DFT results

Crystal & Symmetry & Case & Method & Remark & Result & experimental value \\
\hline
trigonal V2N & P-3m1 & - & WC & - & density of states within about 0.2 eV of the Fermi level 0.574 states/eV per atom; mean Fermi velocity 3.934 10⁵ m/s & - \\
tetragonal RbCdSb & P4/nmm & biaxial ε_∥ = +1.2%, (001) plane & PBEsol & - & energy relative to the unstrained cell 1.153 meV/atom; mean in-plane stress, positive in tension 0.550 GPa & - \\
monoclinic Pt2Pd2GeSi3 & Pm & - & r2SCAN & - & shortest distance from Pt to its first shell of neighbours 2.422 Å; longest distance from Pt to its first shell of neighbours 3.005 Å & - \\
rhombohedral ScInGa2O6 & R3 & biaxial ε_∥ = +1.5%, (0001) plane & PBE & - & volume 11.5 Å³/atom & - \\
cubic InF3 & Pm-3m & - & PBE & - & lowest optical phonon at the zone centre (negative if imaginary) 103.1 cm⁻¹ & - \\
monoclinic Pb4S2SeTe & P2/m & biaxial ε_∥ = -1.5%, (001) plane & revTPSS & - & energy relative to the unstrained cell 2.759 meV/atom; mean in-plane stress, positive in tension -0.968 GPa & - \\
α-Si3N4 & P31c & biaxial ε_∥ = +1.5%, (11-20) plane & PBEsol & - & mean electron effective mass 0.68 m_e & Si3N4 (amorphous): electron mass = 0.5 m_e (film, approximate value) \\
trigonal Si7C & P3m1 & - & PBE & - & volume 17.9 Å³/atom & - \\
orthorhombic GeRuSe4 & Cmmm & at p = 2 GPa & PBE & - & volume 21.9 Å³/atom & - \\
2H-SiGe & - & - & HSE06 & - & calculated band gap 1.07 eV & Si0.5Ge0.5 (alloy, amorphous): optical gap = 1.43 eV (film, hydrogenated a-Si,Ge:H, about 50 at.% Ge, magnetron sputtered, Tauc plot) \\
ZrAl & P4/mmm & +0.8% uniaxial strain along [001] & LDA & - & calculated band gap 0.00 eV & unstrained ZrAl (Cmcm): band gap = 0 eV (metallic, no gap) \\
full-Heusler MnCo2Sb & - & - & PBEsol & - & mean Fermi velocity 3.463 10⁵ m/s; largest spin moment on one atom 3.404 μB; Drude plasma energy (mean over directions) 5.105 eV; resistivity times mean free path, ρλ (mean over directions) 12.95 10⁻¹⁶ Ω m² & - \\
WC-type MoN & - & - & PBE & - & density of states within about 0.2 eV of the Fermi level 0.560 states/eV per atom; mean Fermi velocity 6.108 10⁵ m/s & - \\
orthorhombic Fe2CuNi5 & Pmmm & biaxial ε_∥ = +1%, (001) plane & PW91 & - & net magnetic moment 1.12 μB/atom & - \\
monoclinic Y2HfNbO7 & Cm & - & MACE-MPA-0 (machine-learned potential) & - & lowest optical phonon at the zone centre (negative if imaginary) -35.21 cm⁻¹ & - \\
rhombohedral TiNbCN & R3m & - & PBEsol & - & lattice constant a 3.060 Å; lattice constant c 15.11 Å; density 6.781 g/cm³; mean distance to the nearest neighbour 2.146 Å & - \\
monoclinic AlTaO4 & C2/c & biaxial ε_∥ = +2.25%, (001) plane & HSE06@PBE & - & calculated band gap 5.44 eV & - \\
orthorhombic Ge5Si3 & Pmm2 & uniaxial strain ∥ [100]: +1.5% & PBEsol & - & energy relative to the unstrained cell 2.059 meV/atom; uniaxial stress, positive in tension 2.007 GPa & - \\
Cs4MnGe2O7 & P-1 & - & r2SCAN & - & net magnetic moment 0.36 μB/atom & - \\
cubic KAgSiF6 & F-43m & - & PET-MAD-S 1.6 (machine-learned potential) & - & bulk modulus 51 GPa & - \\
ZrPd4AuZn2 & R-3m & - & LDA & doubtful: it includes the strain energy of another functional's geometry & formation energy -0.51 eV/atom & - \\
monoclinic Ge8SSe4Te3 & Pm & - & r2SCAN & - & mean electron effective mass 0.27 m_e & - \\
monoclinic NiAuSn6Bi2 & C2 & biaxial ε_∥ = -2.25%, (010) plane & PBEsol & - & lattice constant a 6.339 Å; lattice constant b 12.01 Å; lattice constant c 6.320 Å; density 9.563 g/cm³; mean distance to the nearest neighbour 2.721 Å; shortest distance from Ni to its first shell of neighbours 2.643 Å & - \\
rhombohedral NiCoO2 & R-3m & constrained to the PtCoO2 lattice & PBEsol & doubtful & density of states within about 0.2 eV of the Fermi level 0.779 states/eV per atom; spin polarisation near the Fermi level -7.69 % & - \\
L12 Pd3Fe & - & - & BLYP & - & density of states within about 0.2 eV of the Fermi level 0.909 states/eV per atom; spin polarisation near the Fermi level -55.67 %; largest spin moment on one atom 3.382 μB & ordered moment = 2.73 μB (Cu3Au type, for Fe, 300 K, neutron diffraction and magnetization) \\
PI3 & R-3 & - & PBE+D3(BJ) & - & density 4.730 g/cm³; mean distance to the nearest neighbour 2.539 Å; lattice constant a 7.000 Å; lattice constant c 20.43 Å; mean distance from the P site to its 6 nearest neighbours 2.898 Å & PI3 (hexagonal, P63): density = 4.18 g/cm³ (X-ray density) \\
BaLaLi10 & Pmmm & - & PBEsol & - & volume 26.0 Å³/atom & - \\
cubic AuZnAl & F-43m & - & PBEsol & - & elastic constant C44 22.69 GPa; Poisson's ratio (Hill average) 0.424; longitudinal speed of sound in a polycrystal 3.807 km/s; transverse speed of sound in a polycrystal 1.385 km/s; elastic Debye temperature 179.0 K & - \\
rhombohedral YSc5In2N8 & R3m & uniaxial [11-20] strain of +4.5%, laterally clamped & r2SCAN & doubtful & mean electron effective mass 0.58 m_e & - \\
PbMgSeTe & R3m & - & r2SCAN+rVV10+SOC & - & mean electron effective mass 0.34 m_e & - \\
tetragonal Ta3Mo & P4/mmm & - & PET-OMAD-S (machine-learned potential) & - & volume 17.0 Å³/atom & - \\
monoclinic HfTiV2O8 & Pm & biaxial ε_∥ = +2.4%, (010) plane & PBE+U & - & net magnetic moment 0.17 μB/atom & - \\